Computed values

| Compound | Symmetry | System | Theory | Remark | Result |
|---|---|---|---|---|---|
| gas-phase reaction AsH2(NiPr2) → AsH3 + iPrN=CMe2 | - | - | transition-state theory on ωB97M(2)//PBE0-D3(BJ) | not checked against measurements | log10 of the first-order rate coefficient at the high-pressure limit, in s⁻¹, at 200 °C -15.2; log10 of the first-order rate coefficient at the high-pressure limit, in s⁻¹, at 300 °C -10.2; log10 of the first-order rate coefficient at the high-pressure limit, in s⁻¹, at 400 °C -6.6 |
| OSiO_ads → SiO_ads + O_ads on silicon-terminated Mo3Si(110) | - | - | r2SCAN+rVV10//rev-vdW-DF2 | the same calculation in rev-vdW-DF2 missed its lab check | Ea from the adsorbed reactant 1.02 eV |
| rutile TiO2/SnO2 (100) superlattice | - | bilayer period of 3 + 3 cation planes, mechanically free, symmetry P2 | r2SCAN+rVV10 | not checked against measurements | average Ti bond length 1.954 Å; minimum bond length around Ti 1.872 Å; ECoN(Ti) 5.5; maximum titanium offset with respect to its site in the ideal structure 0.19 Å; average Sn bond length 2.046 Å; minimum bond length around Sn 2.034 Å |
| amorphous Si3N4 with 4.3 NH2 and 4.3 NH per nm² versus amorphous SiO2 with 4.1 OH per nm² | - | initial uptake of tricarbonyl(trimethylenemethane)ruthenium after the inhibitor (dimethylamino)trimethylsilane (100 Pa; a full layer wherever it stays), precursor at 10 Pa | transition-state theory on optB88-vdW//r2SCAN+rVV10 (no better than guessing on published processes) | r2SCAN+rVV10 missed its lab check on sticking probabilities; first steps on ideal surfaces, not a film's selectivity; one patch of a glass that a learned potential made; the limits are for a further step that takes 1 s or no time; the reference surface relaxed to a lower form; the slab has a lower form; this approach missed its lab check on selectivity; uptake on SiO2 is rough | lower bound on log₁₀(r_Si3N4/r_SiO2) at 150 °C 20.1; lower bound on log₁₀(r_Si3N4/r_SiO2) at 250 °C 15.1; upper bound on log10(r_Si3N4/r_SiO2) at 150 °C 29.5; upper bound on log10(r_Si3N4/r_SiO2) at 250 °C 25.1 |
| a-In–Ga–Zn–O with cation ratio In:Ga:Zn = 2:1:2 | - | O atom (neighbours Ga at 1.84 Å (which has 5 O), Ga at 1.85 Å (4 O), Zn at 2.12 Å (5 O), Zn at 2.29 Å (5 O)), pristine, quenched model 4, 1 eV broadening, energies calibrated against the measured ZnO peak | r2SCAN with half a core hole | not checked against measurements; a learned potential made the glass | O K-edge absorption cross section at the 1st of 2 peaks 1.32 Mb; O K-edge absorption cross section at the 2nd of 2 peaks 1.27 Mb |
| nickel cluster (n = 5) on a bare alpha-phase Al2O3(0001) substrate | - | most stable cluster geometry obtained, surface reaction not included | r2SCAN+rVV10 | this method missed its lab check; the flat form isn't level | binding energy per atom relative to isolated adatoms (positive = bound) 1.31 eV; E_detach (one atom to an isolated adatom) 2.28 eV; ΔE per atom relative to bulk metal 1.51 eV; energy released per atom on forming the adsorbed cluster from free gas-phase atoms (positive if exothermic) 3.34 eV; ΔE of fission into supported clusters of size 3 and 2 2.59 eV |
| B-Ta2O5 | C2/c | Cr_i center | DD-RSH-CAM | a lower state may be missing; less sure for a partly filled d or f shell; an unsure finite-size correction; a charge may not be stable; this method missed its lab check | E(4+/5+) - E_VBM 0.95 eV; E_CBM - E(4+/5+) 4.71 eV |
| rutile-structured TiO2 with 2 aluminum substituted for titanium and 1 missing oxygen atom per 16 formula units | - | film orientation: (100), biaxial strain: +2%, space group: P1, configuration: lowest in energy found, axes: ideal rutile cell | r2SCAN+rVV10 | not checked against measurements; the rutile cell can't hold a distortion that may lower it; undoped rutile TiO2 comes out much too soft; includes local shifts around the defects | mean Ti polar displacement along the a axis 0.036 Å; mean polar off-centring of titanium along the b axis 0.039 Å; average polar shift of Ti in the c direction 0.059 Å |
| neutral Ga atom interacting with a neutral I atom in vacuum | - | lowest electronic state found, unrestricted calculation | scalar-relativistic r2SCAN | - | S² expectation value at an internuclear distance of 1.3 Å 0.00; S² expectation value at an internuclear distance of 1.4 Å 0.00; S² expectation value at an internuclear distance of 1.5 Å 0.00; S² expectation value at an internuclear distance of 1.6 Å 0.00; S² expectation value at an internuclear distance of 1.8 Å 0.00; S² expectation value at an internuclear distance of 2 Å 0.00 |
| a-SiO2 slab with 4.1 surface OH per nm² | - | bis(ethylcyclopentadienyl)ruthenium adsorbed on a full inhibitor layer of trimethoxy(phenyl)silane (bound by SiPh(OMe)3 + H* → SiC8H11O2* + CH4O; 2.1 per nm²), less one molecule per cell,, surface cell area 1.45 nm² | transition-state theory on HSE06-D3(BJ)//r2SCAN+rVV10 | not checked against measurements; one patch of a glass that a learned potential made; the reference layer relaxed to a lower form; the slab has a lower form; with estimated vibrations | Arrhenius activation energy Ea,des for desorption of the intact molecule, T = 250 °C 0.94 eV; common logarithm of k_des in s⁻¹ for the molecularly adsorbed species leaving intact at 150 °C 7.0; common logarithm of k_des in s⁻¹ for the molecularly adsorbed species leaving intact at 250 °C 9.2; common logarithm of k_des in s⁻¹ for the molecularly adsorbed species leaving intact at 350 °C 10.6 |
| Pd2Si | P-62m | Pd on Si's site, the 2c Si site | LAK + defect scattering theory | not checked against measurements; the crystal distorts easily, so it may depend on the cell; may not be converged with the cell's size; a host atom left its site as it relaxed; may depend on the cell's size | isotropic average of the dilute-limit defect resistivity per at.% 48.4 μΩ cm per at.% |
| an interstitial O2 molecule in amorphous Ga2O3 | - | charge 0, as a triplet O2 molecule, with O bonded to no metal, and O bonded to no metal | r2SCAN meta-GGA | a learned potential made the glass | length of the O-O bond 1.205 Å; largest harmonic vibrational wavenumber with only the defect atoms free to move 1618 cm⁻¹; mean Bader atomic charge QB of the specified O atoms -0.01 e |